Simulation summary

tetragonal RuTiTaO6 in P42nm, no. 102, (001) biaxial strain, ε = -1.5% by DFT (PBEsol) -> calculated band gap 0.00 eV
cubic V7Ge in Pm-3, no. 200 by r2SCAN meta-GGA -> calculated band gap 0.00 eV